PBE0-D3(BJ) run on gas-phase reaction Mg(SiH3)Cl → MgCl + SiH3 finished: Mg-L bond length in the reactant (L = leaving ligand, bound through Si) = 2.554 Å, cumulative Wiberg-Mayer bond order of the leaving ligand to the remaining fragment = 0.69, inverse compliance constant of the breaking bond = 102 N/m, total Bader charge of the departing ligand in the reactant complex = -0.66 e, electronic dissociation energy with fragments kept at their geometries in the reactant = 248 kJ/mol